Calculated properties

Hg2Mg3STe2Se2 (space group Pm) was studied in DFT-PBEsol, where its ΔE_mix vs. R3m Hg2Mg3SSe4 and R3m Hg2Mg3STe4 equals 8.705 meV atom⁻¹.

monoclinic Hg2 Mg3 S1 Se1 Te3 (space group Pm) was studied in DFT-PBEsol, where its ΔE_mix vs. R3m Hg2Mg3SSe4 and R3m Hg2Mg3STe4 equals -4.889 meV atom⁻¹.